First-principles data

crystal; symmetry; functional; result
CuNb2O6; I222; r2SCAN+U; "largest local moment 0.70 μB; spontaneous magnetization 0.00 T; min(E_non-FM) − E_FM -4 meV per magnetic atom"
Th3Co3Sb4; I-43d, #220; r2SCAN+rVV10; "largest local moment 1.05 μB; spontaneous magnetization 0.16 T; Fermi-level spin polarization magnitude 100 %; min(E_non-FM) − E_FM 23 meV per magnetic atom"